amorphous ternary oxide containing gallium and zinc in a mole ratio of 2 to 1, Ga atom (bonded to 5 O; 2.44 Å from the defect) at interstitial H (charge +1; as a hydroxyl; nearest metals Zn at 2.3 Å, Ga at 2.4 Å, Zn at 2.8 Å, Ga at 3.0 Å and Ga at 3.1 Å) | DFT-r2SCAN (remark: such values missed their lab check; a learned potential made the glass) | ⁷¹Ga NMR quadrupolar coupling parameter C_Q: -11.0 MHz | EFG tensor asymmetry: 0.58
amorphous ternary oxide containing indium and gallium in a mole ratio of 1 to 2, Ga atom (neighbours O at 1.80, 1.83 and 2.02 Å; H at 1.55 Å; nearest metal In at 2.99 Å; 1.55 Å from the defect) at an O vacancy holding two H (charge 0; as two H on metals; the missing O was bonded to 2 Ga; nearest metals Ga at 1.7 Å, Ga at 1.9 Å, Ga at 2.6 Å, In at 3.4 Å and In at 3.5 Å) | DFT-r2SCAN (remark: such values missed their lab check; a learned potential made the glass; includes a lasting rearrangement of the glass) | ⁷¹Ga NMR quadrupolar coupling parameter C_Q: 37.6 MHz | EFG tensor asymmetry: 0.61